Simulation summary

With G0W0@ωB97X-D3(BJ)//ωB97X-D3(BJ), we obtain for gaseous MoO2Cl(NEt2) (name: chloro(diethylamido)dioxomolybdenum) (remark: not checked against measurements) a binding energy of occupied level 25 (counted from the highest, with levels of like energy grouped) of 28.5 eV.

Calculations on gaseous SiH(NEt2)2 (name: bis(diethylamido)hydridosilicon) with G0W0@ωB97X-D3(BJ)//ωB97X-D3(BJ) (remark: not checked against measurements) yield a binding energy of occupied level 25 (counted from the highest, with levels of like energy grouped) of 24.2 eV and a binding energy of occupied level 26 (counted from the highest, with levels of like energy grouped) of 27.5 eV.